Computed values

| compound | space group | case | method | E$_{surf}$ [J/m2] |
|---|---|---|---|---|
| MgCdZnSe$_{3}$ (010) | Imm2 | film 6.2 angstroms in thickness | r2SCAN+D3(BJ) | 0.59 |
| KLi$_{2}$As (100) | Pmmn | film 8.9 angstroms in thickness | DFT (LDA) | 0.66 |
| Sc2ZrPd3 | P4/mmm | (110) surface, 4.6 Å film | PET-OMAD-S (machine-learned potential) | 1.21 |
| ordered Cd$_{0.2}$Hg$_{0.2}$Zn$_{0.6}$Te (11-20) | R3m | film 6.6 angstroms in thickness | DFT-PBEsol | 0.28 |